Simulation summary

With r2SCAN on HSE06 geometries, we obtain for the vacancy–Ge complex (v_{N}–Ge_{Si}) in β-Si3N4 (charge -2, spin 1/2, on the N site with 3 Si at a mean 1.74 Å, about Cs symmetry, nucleus: N with 2 Si at 1.66 to 1.67 Å and 1 Ge at 2.15 Å, 2.15 Å from the atom with the most spin, mean of 2 alike) (remark: in a test radical the isotropic part was over 25% off the all-electron value) an isotropic ¹⁴N hyperfine coupling a of 40.1 MHz and an axial ¹⁴N hyperfine coupling b (A∥ = a + 2b) of 4.13 MHz.